According to r2SCAN+rVV10, monoclinic C10H10N6O [C2/c] has a VB1–VB2 splitting of 0.20 eV.